First-principles data

When an O atom (bonded to 3 In and 1 Zn; 3.78 Å from the defect) at interstitial H (charge -1; as a hydroxyl; nearest metals Zn at 2.4 Å, Zn at 2.5 Å, In at 2.5 Å, In at 2.6 Å and In at 2.7 Å) in amorphous In-Zn oxide (In:Zn = 1:1) is calculated with r2SCAN meta-GGA (remark: not checked against measurements; a learned potential made the glass; it may ionize in a larger cell; metals trap two of the electrons, and in HSE06 such forms are almost never as stable as charge +1; includes a lasting rearrangement of the glass; without the cell's charged background, about 0.2 eV higher per unit of positive charge; with the core hole its sign may differ), the initial-state O 1s binding-energy shift (relative to its element's mean in the defect-free film) is -0.09 eV and the initial-state O 1s binding-energy shift (relative to the same atom without the defect) is -0.01 eV.

We ran harmonic transition-state theory on r²SCAN+rVV10//rev-vdW-DF2 on the reaction O3* → O2* + O* on Rh(111) precovered with 1.9 acac per nm² (1.57 nm² cell, acac: acetylacetonate) (remark: the same calculation in rev-vdW-DF2 missed its lab check on clean surfaces' barriers; the layer rearranges into a higher form than its reference, and a lower one may exist; no saddle, as the path falls straight to the products; the slab's lower magnetic state isn't used; may be too fast, as any rise to the separated fragments isn't counted; a reactant or product has no intact minimum) and found that its log10 of the backward rate constant in s⁻¹ (300 °C, per site at unit coverages) is -9.0.

When Al-terminated CsCl-type NiAl(100) with one adsorbed Al atom per cell (131 Å² surface cell) is calculated with r2SCAN meta-GGA (remark: not checked against measurements), the fraction of reflected electrons that keep their in-plane wavevector is 0.69 and the fraction of electrons reflected into another band is 0.03.

We ran RPBE//r²SCAN+rVV10 on the reaction GeCl4(g) → GeCl3* + Cl* (dissociative adsorption) at neighbouring atoms of two dimers in one row (bare Ge and bare Ge) on otherwise H-covered Si(001)-2×1 (2.36 nm² cell) (remark: r2SCAN+rVV10 missed its lab check on barriers; a lower path may exist) and found that its activation barrier (from the adsorbed state) is 0.39 eV, its transition-state energy (relative to the separated reactants) is 0.61 eV, its reverse barrier is 2.31 eV and its overall barrier (largest rise from any state to a later one) is 0.61 eV.

When a Zn atom (bonded to 4 O; 3.30 Å from the defect) at an O vacancy holding one H (charge +1; as H on metal; the missing O was bonded to 2 In, 1 Ga and 1 Zn; nearest metals Ga at 1.7 Å, In at 2.4 Å, Zn at 2.6 Å, In at 2.8 Å and Zn at 3.2 Å) in amorphous-phase InGaZnO4 is calculated with HSE06 on r²SCAN geometries (remark: such values missed their lab check; a learned potential made the glass), the quadrupole coupling C_Q of ⁶⁷Zn is 18.8 MHz.

When Cd on Al's site in wurtzite AlN in P63mc (net spin 1 μB at charge 0 and 0 μB at charge -1) is calculated with r2SCAN meta-GGA (remark: from an extrapolated curve; such barriers missed their lab check, and real ones can be far lower), the classical capture barrier from the configuration-coordinate curves (hole capture at charge -1) is 0.04 eV.

We ran PBE0-D3(BJ)//ωB97X-D3(BJ) on the gas-phase dissociative electron attachment e⁻ + Rh(hfac)(CO)2 → Rh(CO)2⁻ + hfac (hfac: hexafluoroacetylacetonato) (remark: not checked against measurements) and found that its thermochemical threshold energy at 0 K is 2.32 eV.

We ran harmonic transition-state theory on RPBE//rev-vdW-DF2 on Mo(HN(CH3)2)(NH)(ad) → Mo(NH)(ad) + HN(CH3)2(ad) (β-Mo2N(001) slab, Mo/N termination) (remark: the program warned about an electronic state) and found that its log10 of the backward rate constant in s⁻¹ (300 °C, per site at unit coverages) is 5.6.

We ran r²SCAN+rVV10//rev-vdW-DF2 on Mo(C2H5)F4* → Mo(C2H4)F4* + H* on Mo(110) (remark: this method puts whole depositions too far uphill) and found that its reaction energy (each species adsorbed separately) is -0.91 eV.

When wurtzite AlN co-doped with Mg (8.33% of cation sites) and Hf (8.33% of cation sites) ((0001) monodomain film, in-plane biaxial strain -2%, a single quasi-random Al40Mg4Hf4N48 configuration) is calculated with DFT-LDA (remark: the same calculation in r2SCAN+rVV10 missed its lab check), the piezoelectric constant d33,f of a clamped film (along its normal) is 4.65 pm/V.

We ran optB88-vdW//r²SCAN+rVV10 on the reaction O-H* + Mo(C6H6)2 → O-Mo(C6H6)(C6H6·H)* on amorphous SiO2 surface with an OH density of 4.1 nm⁻² (1.45 nm² of surface per supercell) (remark: r2SCAN+rVV10 missed its lab check on barriers; a lower path may exist; a structure isn't fully relaxed; one patch of a glass that a learned potential made; the slab has a lower form) and found that its transition-state energy (relative to the separated reactants) is -0.42 eV.

When the reaction Si-F + H2 → Si-H + HF of one molecule with one Si-F bond in amorphous silicon oxyfluoride (SiOF) whose F atomic fraction is 7% (represented by Si36F8O68) (cleavage of one typical 1.59 Å bond between the attacked Si (bonded to 1 F, 3 O) and F (bonded to 1 Si)) is calculated with rev-vdW-DF2 on r²SCAN+rVV10 geometries (remark: not checked against measurements; the glass is a bond-switching model), the energy of the molecule beside the bond before it reacts (relative to the free gas and the empty glass) is -0.10 eV.

We ran transition-state theory on ωB97M-V//r²SCAN+rVV10 on the reaction O-H* + Ru(dmbd)(CO)3 → O-Ru(CO)3(dmbd·H)* (Ru(dmbd)(CO)3 = tricarbonyl(2,3-dimethylbutadiene)ruthenium) on OH- and NH-terminated β-Si3N4(0001) (6.0 OH/nm², 6.0 NH/nm²) (1.50 nm² surface unit cell, gas-phase pressure of 10 Pa) (remark: r2SCAN+rVV10 missed its lab check on sticking probabilities; the product can fall back, so it assumes a further step that takes 1 s; the saddle may be that of another motion; the slab has a lower form) and found that its log10 of the net rate per site in s⁻¹, ignoring competing reactions (150 °C) is -10.6, its log10 of the net rate per site in s⁻¹, ignoring competing reactions (250 °C) is -11.5, its log10 of the net rate per site in s⁻¹, ignoring competing reactions (350 °C) is -12.0 and its log10 of the net rate per site in s⁻¹, ignoring competing reactions (450 °C) is -12.5.

We ran ωB97M-V//ωB97X-D3(BJ) on gaseous Ga(OMe)2 (name: dimethoxogallium) (remark: not checked against measurements) and found that its vertical ionization energy is 8.39 eV, its adiabatic ionization energy is 7.40 eV, its vertical electron affinity is 1.63 eV, its adiabatic electron affinity is 2.26 eV and its anion vertical detachment energy is 2.71 eV.

When Mg_Al substitutional defect at the 180° DW on (10-10) in wz-AlN (IDB* in the zigzag orientation, -2% equibiaxial strain transverse to the polarization, -1 charge state, 92 Å² of boundary per defect, propagation restricted to a planar wall) is calculated with HSE06 on r²SCAN+rVV10 geometries (remark: not checked against measurements), the barrier for the same area of wall without the defect is 3.769 eV.

When a vacancy of Li at the 180° domain wall on (11-20) in R3c LiNbO3 (Y wall, defect charge -1, fractional position (0.25, 0.25, 0.25) in the non-polar parent's rhombohedral cell, areal density one defect per 82 Å²) is calculated with LDA on r²SCAN+rVV10 geometries (remark: not checked against measurements), the barrier for the same area of wall without the defect is 0.141 eV.

When the gas-phase reaction SnF(OH)3 → Sn(OH)3 + F is calculated with r²SCAN-D4//PBE0-D3(BJ), the bond dissociation enthalpy at 298 K is 459.9 kJ/mol.

We ran B2GP-PLYP-D3(BJ)//ωB97X-D3(BJ) on the removal of one chlorine atom from an isolated SiHCl3 molecule to leave SiHCl2 (remark: not checked against measurements) and found that its bond dissociation energy at 0 K is 4.65 eV.

We ran harmonic transition-state theory on RPBE//rev-vdW-DF2 on SiH3OCH(CH3)2_ad → SiH2OCH(CH3)2_ad + H_ad on TiSi2(021) (C49 phase, Si termination, axes b > c > a) (remark: the barrier may be too low, as DFT didn't follow the whole path) and found that its log10 of the backward rate constant in s⁻¹ (300 °C, per site at unit coverages) is 3.7 and its log10 of the reaction probability per collision from the gas (300 °C) is -9.3.

We ran HSE06 on r²SCAN+rVV10 geometries on sphalerite-type Al0.83Sc0.17N with La occupying 12.5% of the cation sublattice (cell and ions relaxed to zero stress, single Al34Sc8La6N48 SQS cell) (remark: not checked against measurements) and found that its energy relative to the wurtzite phase is 76.8 meV per formula unit.

When Pd_Ti in rutile TiO2 is calculated with HSE06 hybrid DFT, the distance from the Pd atom to its nearest neighbour, O (charge 0) is 1.97 Å, the displacement of the Pd atom from the lattice site (charge 0) is 0.00 Å, the distance from the Pd atom to its nearest neighbour, O (charge -1) is 2.02 Å, the displacement of the Pd atom from the lattice site (charge -1) is 0.00 Å, the distance from the Pd atom to its nearest neighbour, O (charge -2) is 2.12 Å and the displacement of the Pd atom from the lattice site (charge -2) is 0.00 Å.

We ran ωB97M-V//ωB97X-D3(BJ) on the gas-phase ion-pair formation e⁻ + W(CO)5(N2) → W(CO)4(N2)⁻ + CO⁺ + e⁻ (remark: not checked against measurements) and found that its thermochemical threshold energy at 0 K is 14.17 eV.

We ran ωB97X-D3(BJ) on gaseous HfCl2(OtBu)⁻ (singlet, anion of: (tert-butoxo)dichlorohafnium) and found that its Hirshfeld charge on the Hf atom is 0.04 e, its Hirshfeld charge on each Cl atom is -0.35 e and its Hirshfeld charge on the tert-butoxo ligand is -0.32 e.

We ran r²SCAN-D4//ωB97X-D3(BJ) on gaseous Ru(CO)4 (name: tetracarbonylruthenium) (remark: not checked against measurements) and found that its vertical ionization energy is 8.47 eV, its adiabatic ionization energy is 7.72 eV, its vertical electron affinity is 1.59 eV, its adiabatic electron affinity is 2.12 eV and its anion vertical detachment energy is 2.47 eV.

We ran r²SCAN+rVV10 on polar orthorhombic Hf0.5Zr0.5O2 (space group 29) with cation-site Ca at 3.12% and compensating O vacancies on 1.56% of the O sublattice ((001) film, equibiaxial strain -1%, one SQS realization (Zr16Hf15CaO63), lowest unconstrained path found for polarization switching in 32 f.u.) and found that its volume per cation site (at the transition state) is 33.36 Å³ and its computed band gap (at the transition state) is 4.09 eV.

We ran HSE06 hybrid DFT on interstitial O in amorphous In-Ga-Zn oxide (In:Ga:Zn = 3:2:1) (at a site where it rests at charge 0 as a peroxide ion, with O bonded to Zn at 2.10 Å, In at 2.13 Å, In at 2.37 Å, and O bonded to Ga at 2.08 Å, In at 2.27 Å, In at 2.58 Å) (remark: a learned potential made the glass; not checked against measurements, and a related check on crystals missed; the RPA puts such levels lower in energy; one site in one model) and found that its transition level below conduction band (0/-2) is 0.73 eV.

We ran B2GP-PLYP-D3(BJ)//ωB97X-D3(BJ) on the gas-phase dissociative ionization e⁻ + MoCp(CO)(NO) → Mo(CO)(NO) + Cp⁺ + 2 e⁻ (remark: not checked against measurements; the double hybrid and the other functionals disagree; a ground state's spin is unsure; spin-contaminated) and found that its thermochemical threshold energy at 0 K is 13.81 eV.

We ran r²SCAN+rVV10//rev-vdW-DF2 on CH3C(O)O* → CH2C(O)O* + H* on Ir(211) (remark: not checked against measurements) and found that its reaction energy (each species adsorbed separately) is 0.15 eV.

When an O atom (bonded to 3 In; 3.45 Å from the defect) at an O vacancy holding two H (charge +2; as one H on metal and a hydroxyl; the missing O was bonded to 4 In; nearest metals In at 2.1 Å, In at 2.5 Å, In at 2.8 Å, In at 2.9 Å and In at 3.5 Å) in amorphous-phase In2O3 is calculated with r2SCAN meta-GGA (remark: not checked against measurements; a learned potential made the glass; without the cell's charged background, about 0.2 eV higher per unit of positive charge; with the core hole its sign may differ), the initial-state O 1s binding-energy shift (relative to its element's mean in the defect-free film) is -0.04 eV and the initial-state O 1s binding-energy shift (relative to the same atom without the defect) is -0.04 eV.

We ran HSE06 hybrid DFT on Co_C in 4H-SiC (Wyckoff 2a site, 4-fold coordinated by Si, mean neighbour distance 1.89 Å) (remark: a charge may not be stable; this method missed its lab check on levels) and found that its zero phonon line (hole capture at charge 0) is 2.28 eV, its relaxation energy (hole capture at charge 0) is 0.58 eV, its mean phonon energy (hole capture at charge 0) is 59 meV, its lower bound on the Huang Rhys factor (hole capture at charge 0) is 9.9, its classical barrier to nonradiative capture (hole capture at charge 0) is 1.25 eV and its emission peak if radiative (hole capture at charge 0) is 1.71 eV.

When the reaction Ni(SCH3)2* → Ni vacancy + Ni(SCH3)2(g) at a top Ni atom (originally bonded to 5 Cl) on (10-14)-oriented NiCl2 surface (periodic surface cell, 1.44 nm² in area) is calculated with HSE06-D3(BJ)//r²SCAN+rVV10 (remark: not checked against measurements; another spin state is close in energy), the desorption energy of the etch product is 4.03 eV.

We ran HSE06 on r²SCAN+rVV10 geometries on B1-phase Al0.67Sc0.33N with Y occupying 12.5% of cation sites (cell and ions relaxed to zero stress, single Al26Sc16Y6N48 SQS cell) (remark: the same calculation in r2SCAN+rVV10 missed its lab check) and found that its energy relative to the wurtzite phase is 146.1 meV per formula unit.